Calculated properties

RuH$_{2}$(PF$_{3}$)$_{4}$/NH$_{3}$ thermal ALD process for Ru on Ru(0001), doses: 10 Pa for 2 s then 100 Pa for 10 s, with 5 s purges by a mean-field microkinetic model on rev-vdW-DF2 (worse than guessing on published processes) (remark: this model missed its lab check; unlimited, CVD-like growth from an endless supply of gas; not yet steady) => net Ru growth per cycle at 400 °C 0.30 atoms/nm²